TASK on r2SCAN geometries gives InAlP2 (P-4m2) with a substitutional Ge concentration of 6.8×10²⁰/cm³ (6.25% of Al lattice sites) (ordered alloy, periodically repeated neutral dopants, lattice constants fixed at the undoped r2SCAN values, no SOC) (remark: not checked against measurements) a valence-band shift ΔE_v relative to the undoped crystal, aligned at the host cores of -0.012 eV, a band-unfolding weight of the VBM state of 100 %, a Ge contribution to the valence band maximum of 0.4 %, an E_v(minority spin) − E_v(majority spin) of 0.022 eV, a CBM energy of the doped crystal relative to the pristine CBM, after alignment at the host cores of -0.021 eV and a spectral weight P_Km(k) of the conduction band edge state of 99 %.
TASK on r2SCAN geometries gives wurtzite CdSe (P63mc) with Br on 2.78% of the Se sites (4.9×10²⁰ cm⁻³) (periodic array of neutral dopants, at the undoped r2SCAN+rVV10 lattice, no spin-orbit coupling) (remark: not checked against measurements) a valence-band shift ΔE_v relative to the undoped crystal, aligned at the host cores of -0.030 eV, a band-unfolding weight of the VBM state of 94 %, a Br contribution to the valence band maximum of 0.2 %, a CBM energy of the doped crystal relative to the pristine CBM, after alignment at the host cores of -0.068 eV, a spectral weight P_Km(k) of the conduction band edge state of 100 % and a proportion of the CBM wavefunction residing on Br of 0.7 %.